Calculated properties

compound & case & theory & remark & S 2p3/2 core-level shift with respect to S bound to 2 H atoms in gaseous H$_2$S [eV] \\
\hline
α-SiO$_2$(0001) (quartz) with 9.7 geminal Si–OH groups per nm² & S atom (bonded to O of the surface; accepting an H bond from O) of adsorbed atomic S, surface concentration Γ = 0.70 nm⁻² & HSE06 ΔSCF on r2SCAN+rVV10 geometries & not checked against measurements; at best metastable, as a reacted form is lower & -2.06 \\